According to r²SCAN+rVV10, one CO molecule in a-GeS2 (at one cell's bottleneck, in a ring of 8 Ge and 8 S atoms, centred 2.48 Å from the nearest atom of the undisturbed glass, closest contact O to S 2.95 Å, at the transition state) (remark: a learned potential made the glass) has a sum of the net Bader charges of the molecule's atoms of -0.05 e, a bond distance within the molecule of 1.138 Å, a maximum displacement magnitude among the glass matrix atoms of 0.66 Å and a deformation energy of the glass of 0.38 eV.

According to binary-encounter-Bethe (BEB) theory on G0W0 levels//ωB97X-D3(BJ), gaseous ZnMe(NEtMe) (name: (ethylmethylamido)(methyl)zinc) (remark: not checked against measurements) has an electron collisional ionisation rate coefficient in a Maxwellian plasma with kT_e = 2 eV of 6.4e-16 m³/s, an electron collisional ionisation rate coefficient in a Maxwellian plasma with kT_e = 3 eV of 4.2e-15 m³/s, an electron collisional ionisation rate coefficient in a Maxwellian plasma with kT_e = 5 eV of 2.4e-14 m³/s and an electron collisional ionisation rate coefficient in a Maxwellian plasma with kT_e = 10 eV of 1.2e-13 m³/s.

According to RPBE + harmonic transition-state theory on rescaled rev-vdW-DF2 geometries and vibrations, O ingress at the Si-terminated (011) face of IrSi (with b < a < c, the weakest-bound member of an adsorbed layer of O at 5.1 atoms/nm² (4 per cell), the others staying on the surface, from the most stable surface site into the most stable site in the first 2.15 Å beneath the surface) (remark: not checked against measurements; the layer reconstructs the surface, and other reconstructions may be lower; metastable, as a structure with a displaced host atom lies lower; a whole plane shifted sideways, so it may depend on the slab's size; rough, as the saddle is mainly a motion of other atoms; the saddle leads to a state with another adatom moved) has a log₁₀(k/s⁻¹) at 200 °C of -1.4, a log₁₀(k/s⁻¹) at 300 °C of 1.1 and a log₁₀(k/s⁻¹) at 400 °C of 2.8.

According to rev-vdW-DF2//r²SCAN+rVV10, the etch step (*O)2SiF2 + Cl(g) → (*O)SiClF2 + *O• (Cl• breaking the Si-O back bond, from the Si side; once the site has reacted with 1 HF) on a-SiO2 with an areal fluorine density of 4.1×10¹⁴ cm⁻² (initial bond lengths at one Si site: Si–F 1.56 and 1.57 Å, Si–O 1.60 and 1.60 Å, cell area 1.45 nm²) (remark: not checked against measurements; one patch of a glass that a learned potential made; one site of one small amorphous model; the surface is metastable, as it has a lower form; without the halogen atom's spin-orbit coupling) has a pre-reaction adsorption energy, negative for a bound state of -0.36 eV.

At the r2SCAN meta-GGA level, the 9 O atoms (those within 4 Å of the defect) at interstitial H (charge -1; as H on metal; nearest metals Zn at 1.6 Å, Zn at 1.6 Å, Zn at 2.8 Å, Zn at 2.9 Å and Zn at 3.2 Å) in amorphous Ga-Zn oxide (Ga:Zn = 1:5) (remark: not checked against measurements; a learned potential made the glass; usually not the lowest form at this charge; includes a lasting rearrangement of the glass; without the cell's charged background, about 0.2 eV higher per unit of positive charge) shows an average O 1s XPS binding-energy shift (initial-state approximation, referenced to the same atoms without the defect) of -0.14 eV.

According to HSE06 hybrid DFT, As on Ge's site next to As on Ge's site in rutile GeO2 [P42/mnm] (charge +1, spin 1/2, about C2v symmetry, nucleus: Ge with 6 O at 1.85 to 1.92 Å, 2.87 Å from the atom with the most spin) (remark: this charge is never the stable one; the isotropic part lacks core polarization) has an isotropic component of the germanium-73 hyperfine tensor of -22.3 MHz and a uniaxial part (A∥ − A_iso)/2 of the Ge-73 hyperfine tensor of -0.06 MHz.

At the HISS level, oxygen vacancy near the interface of germanium (001) with HfO2 (0.4 Å into the amorphous HfO2 from interface 1, the upper (001) face of Ge against HfO2, at a site bonded to 2 Ge + 1 Hf, Fermi level at the VBM of Ge, against O2 molecules) (remark: one site in one model; includes a wider rearrangement of the stack; not checked against measurements) shows a defect formation energy E_f for q = -1 of 4.68 eV.

At the r2SCAN meta-GGA level, interstitial N in Mo3Si [Pm-3n] (most stable site, N next to 1 Si and 2 Mo) shows a minimum N-Si distance of 1.69 Å, a minimum N-Mo distance of 1.99 Å and a distance from N to the nearest ideal Si lattice site of 1.26 Å.

At the r²SCAN+rVV10//rev-vdW-DF2 level, solid C8H24B2N2 (SMILES CC(C)(C)[NH+]1[BH2-][NH+](C(C)(C)C)[BH2-]1) (4-formula-unit primitive cell of the Pbca molecular solid) (remark: the same calculation in rev-vdW-DF2 missed its lab check on differences between like compounds; melting and decomposition are ignored) shows a log10 of the vapor pressure in Pa at 25 °C of -0.8, a log10 of the vapor pressure in Pa at 50 °C of 0.4, a log10 of the vapor pressure in Pa at 100 °C of 2.4, a log10 of the vapor pressure in Pa at 150 °C of 3.9 and a T_sub(P_vap = 1 Torr) of 365 K.

At the r²SCAN+rVV10 level, an MFM capacitor at 0 V (ferroelectric: Pca21 Hf0.5Zr0.5O2 (111), both electrodes: Pt (111)) (6 cation planes thick, ordered alloy, fcc Pt strained to fit the film, abrupt single-domain model, polarization counted from cubic fluorite, with W in place of all the outermost cations and 1 O added for each outermost cation at its top interface, polarized away from the top interface) (remark: not checked against measurements; an electrode reconstructed; sensitive to spin; the film became distorted at an interface; an electrode reconstructed in the reference capacitor) shows a Δ(E_CBM − EF) at the top interface relative to the stoichiometric termination of -0.18 eV.

At the transition-state theory with Eckart tunneling on ωB97M-V//ωB97X-D3(BJ) level, the gas-phase protolysis Co(Me-amd)2 + N2H4 → Co(Me-amd)(NH2NH) + HMe-amd (HMe-amd: N,N'-dimethylacetamidine, Me-amd: N,N'-dimethylacetamidinate) (remark: this method missed its lab check on rates; in ωB97M-V at 300 °C it's limited by the products' separation, so only an upper bound; a ground state's spin is unsure; overstated, as the saddle lies below the reactants) shows a log10 k_HPL at 100 °C (k in cm³/molecule/s) of -18.2, a log10 k_HPL at 200 °C (k in cm³/molecule/s) of -15.8, a log10 k_HPL at 300 °C (k in cm³/molecule/s) of -14.2 and a log10 k_HPL at 400 °C (k in cm³/molecule/s) of -13.2.

According to r²SCAN+rVV10//rev-vdW-DF2, CH3 on the Al/Rh-terminated (110) surface of RhAl at an initial Cl coverage of 5.9 atoms nm⁻² (1.01 nm² of surface per periodic cell) (remark: the same calculation in rev-vdW-DF2 missed its lab check on clean surfaces) has a chemisorption or physisorption energy (negative if bound) of -1.39 eV and a ΔE_ads relative to the clean surface (positive = weaker adsorption) of 0.51 eV.

At the HSE06 hybrid DFT level, Au on Al's site in alpha-Al2O3 [R-3c] (net spin 0 μB at charge +2 and 1 μB at charge +1) (remark: such values missed their lab check) shows a FWHM at 0 K of the luminescence from electron capture by a centre of charge +2 of 0.79 eV.

At the HSE06-D3//r²SCAN+rVV10 level, PH3 on GaN(10-10) capped by one F per surface Ga and one H per surface N (associative (non-dissociative) adsorption at 1.01 nm⁻²) (remark: not checked against measurements) shows an E_slab+ads − E_slab − E_ads,free of -0.49 eV.

At the r²SCAN+rVV10 level, a w-AlN(0001) parallel-plate capacitor (CoAl(110) plates, shorted, V = 0) (8 cation planes thick, CsCl-type CoAl strained to fit the film, abrupt single-domain model, polarized from bottom to top, with one N vacancy in the outermost layer at the bottom interface, one per 42 Å², neutral cell, planes counted from the interface that the polarization points away from) (remark: not checked against measurements) shows a polar cation–anion offset (out of plane, cation plane no. 2) of 0.59 Å, a polar cation–anion offset (out of plane, cation plane no. 3) of 0.60 Å, a polar cation–anion offset (out of plane, cation plane no. 4) of 0.60 Å, a polar cation–anion offset (out of plane, cation plane no. 5) of 0.60 Å, a polar cation–anion offset (out of plane, cation plane no. 6) of 0.60 Å and a polar cation–anion offset (out of plane, cation plane no. 7) of 0.60 Å.

According to rev-vdW-DF2 on r²SCAN+rVV10 geometries, single Ca atom on Se-deficient freestanding monolayer 1T-PtSe2, one Se atom removed from the top surface (remark: the same calculation in r2SCAN+rVV10 missed its lab check) has a binding energy at the most stable site, relative to the free atom (positive = bound) of 3.83 eV, a saddle-point energy for permeation relative to the free atom of -1.95 eV, a lowest-energy-site energy with respect to an adatom on the pristine monolayer of -1.40 eV and a saddle-point energy for permeation through the sheet, relative to an adatom on the pristine sheet of 0.48 eV.

At the binary-encounter-Bethe (BEB) theory on G0W0 levels//ωB97X-D3(BJ) level, gaseous LuBr2 (name: lutetium dibromide) (remark: not checked against measurements) shows a total electron-impact ionization cross section at 50 eV of 13.1 Å², a total electron-impact ionization cross section at 70 eV of 13.3 Å², a total electron-impact ionization cross section at 100 eV of 12.6 Å², a total electron-impact ionization cross section at 200 eV of 9.86 Å², a total electron-impact ionization cross section at 500 eV of 6.04 Å² and a total electron-impact ionization cross section at 1000 eV of 3.88 Å².

At the r2SCAN meta-GGA level, an O atom (neighbours Ga at 1.85 Å (which has 5 O), Ga at 1.90 Å (3 O), Zn at 1.97 Å (5 O); 3.24 Å from the defect) at an O vacancy (charge 0; the missing O was bonded to 3 Ga; nearest metals Ga at 1.5 Å, Ga at 1.7 Å, Ga at 2.9 Å, Ga at 3.0 Å and Zn at 3.5 Å) in amorphous Ga-Zn oxide (Ga:Zn = 5:1) (remark: not checked against measurements; a learned potential made the glass; with the core hole its sign may differ) shows an O 1s BE shift (initial state only) vs. mean O BE of the defect-free film of -0.50 eV and an initial-state O 1s core-level binding energy shift relative to the same atom in the defect-free structure of -0.30 eV.

According to r2SCAN meta-GGA, an Y dopant on a Nb site in niobium(IV) carbide [Fm-3m, No. 225] (remark: not checked against measurements) has a heat of solution of yttrium (references: bulk Y and bulk Nb) of 0.66 eV.

According to HSE06 on r²SCAN geometries, an O atom (bonded to 3 In and 1 Ga; to 4 In without the defect; 2.54 Å from the defect) at interstitial H (charge -1; as H on metal; nearest metals In at 1.8 Å, In at 1.9 Å, Ga at 2.8 Å, In at 3.1 Å and In at 3.4 Å) in a-In-Ga-O (cation ratio In:Ga = 3:1) (remark: such values missed their lab check; a learned potential made the glass; usually not the lowest form at this charge) has an electric quadrupole coupling constant C_Q of the O-17 nucleus of -3.70 MHz.

At the HSE06-D3(BJ)//r²SCAN+rVV10 level, the reaction GeH2C4H9* → GeH3* + CH2C(CH3)2(g) (β-hydride elimination; the group's β H atom goes to the Ge atom that bore the alkyl) at the two atoms of one dimer (Ge-GeH2C4H9 and Ge-H) on otherwise H-covered Si(001)-2×1, with its top layer of Ge (calculated in a cell of 2.36 square nanometers) (remark: its k-points omit Γ, so the gap may be too wide) shows a calculated initial band gap Eg of the thin slab with its surface states of 2.45 eV, a pre-reaction HOMO level of the slab relative to E_vac of -5.38 eV, a lowest unoccupied eigenvalue of the slab prior to the step (E_vac = 0) of -2.93 eV, a calculated band gap Eg of the thin slab with surface states at the transition-state geometry of 2.01 eV, a calculated HOMO–LUMO gap of the thin slab after reaction (including surface states, any gaseous by-product removed) of 2.45 eV and an E_HOMO (slab, vs. vacuum, after reaction, any gas product removed) of -5.52 eV.

According to rev-vdW-DF2 with HSE06 band edges, a Ni dopant on an Al site in luzonite Ga0.75Al0.25As (ordered compound, μi set to the pure elements) (remark: not checked against measurements) has a formation energy (EF = Eg/2) of 1.87 eV and a favoured charge state with the Fermi energy at the middle of the band gap of -1 e.

At the r2SCAN meta-GGA level, an O atom (bonded to 3 In and 1 Zn; 3.93 Å from the defect) at an O vacancy (charge 0; the missing O was bonded to 4 Zn; nearest metals Zn at 1.6 Å, Zn at 1.7 Å, Zn at 1.8 Å, Zn at 2.4 Å and Zn at 3.4 Å) in a-In-Zn-O (cation ratio In:Zn = 1:2) (remark: such values missed their lab check; a learned potential made the glass) shows an electric quadrupole coupling constant C_Q of the O-17 nucleus of -1.92 MHz and an asymmetry parameter of the nuclear quadrupole interaction of 0.81.

According to r²SCAN+rVV10//rev-vdW-DF2, the transfer of one hydrogen atom from CoH(PF3)4* to the surface, leaving Co(PF3)4*, on CoSi(100) (Co/Si-terminated, 2.6 preadsorbed PF3/nm²) (1.56 nm² of surface per periodic cell) (remark: the same calculation in rev-vdW-DF2 missed its lab check on clean surfaces' barriers; the energy of spin polarization is rev-vdW-DF2's; the slab's lower magnetic state isn't used) has an activation barrier relative to the adsorbed reactant of 0.69 eV.